ScCuAg2 (space group I-4m2)
functional: DFT-r2SCAN
free-carrier plasma energy without interband screening: 4.83 eV
lowest bare plasma energy over all polarisations: 3.65 eV
lowest plasmon energy: 10.11 eV
plasmonic quality factor −ε1/ε2 at 633 nm: 0.27
solar energy absorption of an opaque layer: 41 %
daylight transmission at 10 nm thickness: 42 %

Sc3RuC4 (space group Immm)
functional: DFT-r2SCAN
free-carrier plasma energy without interband screening: 2.96 eV
lowest bare plasma energy over all polarisations: 1.74 eV
lowest plasmon energy: 10.85 eV
solar energy absorption of an opaque layer: 53 %
daylight transmission at 10 nm thickness: 28 %
width of the photon-energy range with hyperbolic dispersion: 0.11 eV

La3Zn2Ga (space group Cmmm)
functional: DFT-r2SCAN
free-carrier plasma energy without interband screening: 3.59 eV
lowest bare plasma energy over all polarisations: 3.16 eV
lowest plasmon energy: 12.05 eV
plasmonic quality factor −ε1/ε2 at 633 nm: 0.22
solar energy absorption of an opaque layer: 38 %
daylight transmission at 10 nm thickness: 21 %

PdInSn (space group Fmmm)
functional: DFT-r2SCAN
free-carrier plasma energy without interband screening: 6.41 eV
lowest bare plasma energy over all polarisations: 5.83 eV
lowest plasmon energy: 12.48 eV
plasmonic quality factor −ε1/ε2 at 633 nm: 0.42
solar energy absorption of an opaque layer: 29 %
daylight transmission at 10 nm thickness: 17 %